Calculated properties

- uranophane (CaU2Si2O10(OH)2·5H2O) (space group P21): r²SCAN shifted to the HSE06 gap static index of refraction (electronic only) 1.68, high-frequency dielectric constant 2.83, n(589 nm) 1.71, long-wavelength Δn 0.075, refractive-index anisotropy at 589 nm 0.066, V-number 32
- RbScIn2Br6 (space group R-3): r²SCAN+rVV10 shifted to the HSE06 gap static index of refraction (electronic only) 1.97, high-frequency dielectric constant 3.88, n(589 nm) 2.05, long-wavelength Δn 0.018, refractive-index anisotropy at 589 nm 0.021, V-number 15
- BaCuZn2F8 (space group P-1): r²SCAN shifted to the HSE06 gap static index of refraction (electronic only) 1.46, high-frequency dielectric constant 2.13, n(589 nm) 1.47, long-wavelength Δn 0.047, refractive-index anisotropy at 589 nm 0.049, V-number 89
- ZrVO2Cl2 (space group Pmm2): r²SCAN+U+rVV10 shifted to the HSE06 gap static index of refraction (electronic only) 2.03, high-frequency dielectric constant 4.13, n(589 nm) 2.22, long-wavelength Δn 0.115, refractive-index anisotropy at 589 nm 0.108, photon energy hν at the 1 per micron onset of direct absorption 2.19 eV
- ZnAmCl4 (space group I41/a): r²SCAN+rVV10 shifted to the HSE06 gap static index of refraction (electronic only) 1.93, high-frequency dielectric constant 3.72, n(589 nm) 2.02, long-wavelength Δn 0.022, refractive-index anisotropy at 589 nm 0.034, photon energy hν at the 1 per micron onset of direct absorption 2.73 eV
- Cs3Ba(PO4)2 (space group C2/m): r²SCAN shifted to the HSE06 gap static index of refraction (electronic only) 2.89, high-frequency dielectric constant 8.38, n(589 nm) 1.83, long-wavelength Δn 2.587, refractive-index anisotropy at 589 nm 0.338, photon energy hν at the 1 per micron onset of direct absorption 0.46 eV
- CsRb5H6 (space group C2/m): r²SCAN+rVV10 shifted to the HSE06 gap static index of refraction (electronic only) 1.63, high-frequency dielectric constant 2.66, n(589 nm) 1.68, long-wavelength Δn 0.000, refractive-index anisotropy at 589 nm 0.000, V-number 16
- Sr3ScSb3 (space group P21/c): r²SCAN+rVV10 shifted to the HSE06 gap static index of refraction (electronic only) 2.87, high-frequency dielectric constant 8.26, n(589 nm) 4.02, long-wavelength Δn 0.122, refractive-index anisotropy at 589 nm 0.608, photon energy hν at the 1 per micron onset of direct absorption 1.76 eV
- LiGaMo2O8 (space group P-1): r²SCAN shifted to the HSE06 gap static index of refraction (electronic only) 2.00, high-frequency dielectric constant 4.01, n(589 nm) 2.05, long-wavelength Δn 0.057, refractive-index anisotropy at 589 nm 0.062, V-number 28
- Sr3Al2PuO9 (space group P-3m1): r²SCAN shifted to the HSE06 gap static index of refraction (electronic only) 2.09, high-frequency dielectric constant 4.36, n(589 nm) 2.21, long-wavelength Δn 0.022, refractive-index anisotropy at 589 nm 0.027, photon energy hν at the 1 per micron onset of direct absorption 2.32 eV
- Na3Fe3(PO4)4 (space group C2/c): r²SCAN+U shifted to the HSE06 gap static index of refraction (electronic only) 1.70, high-frequency dielectric constant 2.88, n(589 nm) 1.74, long-wavelength Δn 0.041, refractive-index anisotropy at 589 nm 0.047, V-number 21
- K5CuAs2 (space group P63/mmc): r²SCAN+rVV10 shifted to the HSE06 gap static index of refraction (electronic only) 2.41, high-frequency dielectric constant 5.81, n(589 nm) 3.13, long-wavelength Δn 0.481, refractive-index anisotropy at 589 nm 1.164, photon energy hν at the 1 per micron onset of direct absorption 1.65 eV
- KBr7 (space group Cmcm): r²SCAN+rVV10 shifted to the HSE06 gap static index of refraction (electronic only) 2.12, high-frequency dielectric constant 4.49, n(589 nm) 2.40, long-wavelength Δn 0.868, refractive-index anisotropy at 589 nm 1.000, photon energy hν at the 1 per micron onset of direct absorption 2.18 eV
- ZnSb2 (space group P43212): r²SCAN+rVV10 shifted to the HSE06 gap static index of refraction (electronic only) 3.51, high-frequency dielectric constant 12.3, n(589 nm) 4.54, long-wavelength Δn 0.053, refractive-index anisotropy at 589 nm 0.161, photon energy hν at the 1 per micron onset of direct absorption 1.52 eV
- Ag2HP3O9 (space group P-1): r²SCAN shifted to the HSE06 gap static index of refraction (electronic only) 1.69, high-frequency dielectric constant 2.86, n(589 nm) 1.71, long-wavelength Δn 0.024, refractive-index anisotropy at 589 nm 0.024, V-number 54
- K2MgCl4 (space group I4/mmm): r²SCAN+rVV10 shifted to the HSE06 gap static index of refraction (electronic only) 1.61, high-frequency dielectric constant 2.60, n(589 nm) 1.63, long-wavelength Δn 0.001, refractive-index anisotropy at 589 nm 0.000, V-number 51
- Be2(BO3)(OH) (space group Pbca): r²SCAN shifted to the HSE06 gap static index of refraction (electronic only) 1.57, high-frequency dielectric constant 2.47, n(589 nm) 1.58, long-wavelength Δn 0.055, refractive-index anisotropy at 589 nm 0.057, V-number 93 [measured: refractive index = 1.59 (hambergite, at 589 nm, mean refractive index), size of the birefringence = 0.072 (hambergite, single crystal, at 589 nm)]
- C10H10N6 (space group P-1): r²SCAN+rVV10 shifted to the HSE06 gap static index of refraction (electronic only) 1.73, high-frequency dielectric constant 2.98, n(589 nm) 1.76, long-wavelength Δn 0.126, refractive-index anisotropy at 589 nm 0.134, V-number 33
- Tl4Ta2S11 (space group P-1): r²SCAN+rVV10 shifted to the HSE06 gap static index of refraction (electronic only) 2.69, high-frequency dielectric constant 7.24, n(589 nm) 3.06, long-wavelength Δn 0.044, refractive-index anisotropy at 589 nm 0.093, photon energy hν at the 1 per micron onset of direct absorption 2.21 eV
- Na2PmHoSe4 (space group P2/m): r²SCAN+rVV10 shifted to the HSE06 gap static index of refraction (electronic only) 2.39, high-frequency dielectric constant 5.70, n(589 nm) 2.56, long-wavelength Δn 0.140, refractive-index anisotropy at 589 nm 0.192, photon energy hν at the 1 per micron onset of direct absorption 3.36 eV
- CdSnAsP (space group Cc): r²SCAN+rVV10 shifted to the HSE06 gap static index of refraction (electronic only) 3.38, high-frequency dielectric constant 11.4, n(589 nm) 4.11, long-wavelength Δn 0.041, refractive-index anisotropy at 589 nm 0.176, photon energy hν at the 1 per micron onset of direct absorption 0.88 eV
- cesium uranate (space group I4/mmm): r²SCAN shifted to the HSE06 gap + spin-orbit coupling static index of refraction (electronic only) 1.89, high-frequency dielectric constant 3.56, n(589 nm) 1.93, long-wavelength Δn 0.017, refractive-index anisotropy at 589 nm 0.000, V-number 28
- Rb2TlAlF6 (space group Fm-3m): r²SCAN shifted to the HSE06 gap static index of refraction (electronic only) 1.55, high-frequency dielectric constant 2.39, n(589 nm) 1.56, V-number 48, photon energy hν at the 1 per micron onset of direct absorption 6.64 eV, calculated blueshift of the absorption onset from the bandgap 0.16 eV
- SrCuAs (space group P63/mmc): r²SCAN shifted to the HSE06 gap static index of refraction (electronic only) 3.33, high-frequency dielectric constant 11.1, n(589 nm) 4.37, long-wavelength Δn 0.555, refractive-index anisotropy at 589 nm 0.828, photon energy hν at the 1 per micron onset of direct absorption 0.98 eV
- NaCdSe (space group P-1): r²SCAN+rVV10 shifted to the HSE06 gap static index of refraction (electronic only) 2.59, high-frequency dielectric constant 6.70, n(589 nm) 3.02, long-wavelength Δn 0.224, refractive-index anisotropy at 589 nm 0.575, photon energy hν at the 1 per micron onset of direct absorption 2.01 eV
- KSnCl2F (space group P21/m): r²SCAN+rVV10 shifted to the HSE06 gap static index of refraction (electronic only) 1.92, high-frequency dielectric constant 3.70, n(589 nm) 1.99, long-wavelength Δn 0.218, refractive-index anisotropy at 589 nm 0.256, V-number 18
- Ba3CaTe4 (space group Cmmm): r²SCAN+rVV10 shifted to the HSE06 gap static index of refraction (electronic only) 2.37, high-frequency dielectric constant 5.59, n(589 nm) 2.58, long-wavelength Δn 0.005, refractive-index anisotropy at 589 nm 0.009, photon energy hν at the 1 per micron onset of direct absorption 2.64 eV
- hexagonal Tb(OH)3 (space group P63/m): r²SCAN shifted to the HSE06 gap static index of refraction (electronic only) 1.74, high-frequency dielectric constant 3.02, n(589 nm) 1.76, long-wavelength Δn 0.021, refractive-index anisotropy at 589 nm 0.024, V-number 61
- In2USnSe4 (space group P2/m): r²SCAN+rVV10 shifted to the HSE06 gap static index of refraction (electronic only) 3.43, high-frequency dielectric constant 11.7, n(589 nm) 4.53, long-wavelength Δn 0.034, refractive-index anisotropy at 589 nm 1.177, photon energy hν at the 1 per micron onset of direct absorption 1.29 eV
- Ag2PdBr4 (space group Cmce): r²SCAN+rVV10 shifted to the HSE06 gap static index of refraction (electronic only) 2.42, high-frequency dielectric constant 5.87, n(589 nm) 2.88, long-wavelength Δn 0.055, refractive-index anisotropy at 589 nm 0.333, photon energy hν at the 1 per micron onset of direct absorption 1.90 eV
- CoSnBr6 (space group C2/c): r²SCAN+U+rVV10 shifted to the HSE06 gap static index of refraction (electronic only) 2.08, high-frequency dielectric constant 4.33, n(589 nm) 2.18, long-wavelength Δn 0.033, refractive-index anisotropy at 589 nm 0.038, V-number 12
- Cs2PdCl2F4 (space group I4/mmm): r²SCAN shifted to the HSE06 gap static index of refraction (electronic only) 1.80, high-frequency dielectric constant 3.23, n(589 nm) 1.87, long-wavelength Δn 0.297, refractive-index anisotropy at 589 nm 0.396, V-number 13